First-principles data

| Crystal | Space group | Case | Theory | Remark | b(⁹¹Zr) (axial hf coupling, A∥ = a + 2b) [MHz] |
|---|---|---|---|---|---|
| monoclinic ZrO2 | P21/c | C on O's site next to Ge on Zr's site, charge -1, spin 1/2, on the O site with 4 Zr at a mean 2.21 Å, about C1 symmetry, nucleus: Zr with 6 O at 2.02 to 2.34 Å and 1 C at 2.32 Å, 2.32 Å from the atom with the most spin | DD-PBE0 on HSE06 geometries | this charge is never the stable one; the isotropic part lacks core polarization | -3.87 |
| ZrHfO4 | Pc | substitutional Cr impurity at the Hf site (Cr(Hf)), polar orthorhombic phase, Hf and Zr in alternate (001) planes, charge -2, spin 2, about C1 symmetry, nucleus: Zr with 7 O at 2.05 to 2.24 Å, 3.39 Å from the atom with the most spin | DD-PBE0 on HSE06 geometries | hardly checked against measurements for such a metal; the isotropic part lacks core polarization | -0.18 |